DFT results

formula	space group	theory	mean ε2 over 800–2500 nm (interband only, no Drude term)
Sr2Pt3Al9	Cmcm, orthorhombic	DFT (r2SCAN)	12
Au5InGa	P4/mmm	DFT (r2SCAN)	28
Rh2TaSi	Cmcm	DFT (r2SCAN)	25
Pd5InGe	P4/mmm, tetragonal	DFT (r2SCAN)	27
Zr3Pd2N	Cmmm, orthorhombic	DFT (r2SCAN)	36
La3NiIn5	P-62m, hexagonal	DFT (r2SCAN)	33
Ca2Mg5P3N2	I4/mmm	DFT (r2SCAN)	6.9
CrMnAl4	P4/mmm	DFT (r2SCAN)	19
La3Rh7Sb4	C2/m	DFT (r2SCAN)	37
Fe3Pd	P4/mmm	DFT (r2SCAN)	34
Y3PdAg2In3	P-62m	DFT (r2SCAN)	29
LaNiGa6	P4/mmm, tetragonal	DFT (r2SCAN)	37